First-principles data

* Mg₄FeSTe₄ in No. 82: DFT (r2SCAN) net magnetic moment 0.4 μB per atom